r2SCAN meta-GGA run on Mg4S3Te (P-4m2) finished: median energy of optical transitions = 6.818 eV
r2SCAN50 run on Ba4Si3GeN8 (P-4) finished: median energy of optical transitions = 11.43 eV
evGW0@r2SCAN run on Mg2AgInS4 (magnesium silver indium sulfide) (Fmm2) finished: median energy of optical transitions = 7.859 eV
OFR2 run on PbTa2V2O11 (lead tantalum vanadium oxide) (R-3m) finished: median energy of optical transitions = 5.904 eV
DFT (PBEsol) run on Na3TeF (Pm-3m) finished: median energy of optical transitions = 5.164 eV
AM05 run on Ir2As2TeSe (P21) finished: median energy of optical transitions = 3.502 eV
HSE06 hybrid DFT run on Sc2VAsO8 (I-4m2) finished: median energy of optical transitions = 9.249 eV
HSEsol run on GeSeTe (I212121) finished: median energy of optical transitions = 4.214 eV